- zinc-blende ZnSe in F-43m, vacancy of Se next to a vacancy of Se, charge +2: r²SCAN net Bader charge of one zinc atom located 0.9 Å from the centre of the defect 0.32 e, net Bader charge of one selenium atom located 2.7 Å from the centre of the defect -0.81 e, net Bader charge of one zinc atom located 2.8 Å from the centre of the defect 0.58 e, net Bader charge of one selenium atom located 2.8 Å from the centre of the defect -0.81 e, net Bader charge of one zinc atom located 3.8 Å from the centre of the defect 0.77 e, net Bader charge of one selenium atom located 3.8 Å from the centre of the defect -0.79 e
- 4H-SiC(0001) with a monolayer of H bonded atop the surface Si atoms, one per Si, reaction Si-H* + AlMe3 → Si-AlMe2* + CH4 (ligand exchange on a hydrogen-ended surface), 0.98 nm² cell: HSE06-D3(BJ)//r2SCAN+rVV10 with a CCSD(T) cluster correction (remark: not checked against measurements; on the hexagonally stacked one of this polytype's two terraces) forward barrier from the adsorbed state 1.86 eV, saddle-point energy relative to the reactant asymptote 1.38 eV, activation barrier for the reverse reaction, starting from the adsorbed products 1.94 eV, largest energy rise from any state to any later state along the reaction coordinate, including product desorption 1.86 eV
- amorphous In-Ga-Zn-O (In:Ga:Zn = 1:4:1), Ga atom (bonded to 5 O; 2.87 Å from the defect) at an O vacancy holding two H (charge 0; as two H on metals; the missing O was bonded to 1 In, 1 Ga and 1 Zn; nearest metals Zn at 2.1 Å, Ga at 2.2 Å, In at 2.6 Å, Ga at 2.8 Å and Zn at 3.1 Å): HSE06 on r2SCAN geometries (remark: such values missed their lab check; a learned potential made the glass) ⁷¹Ga QCC (C_Q) 23.8 MHz
- the product complex of the gas-phase protolysis Rh(CH2CHCHCH2)Cp + CH3CH2OH → Rh(CH2CHCHCH2)(CH3CH2O) + CpH, singlet: PBE0-D3(BJ)//ωB97X-D3(BJ) (remark: not checked against measurements) H(298 K) − ΣH(free reactants, 298 K) 93.8 kJ mol⁻¹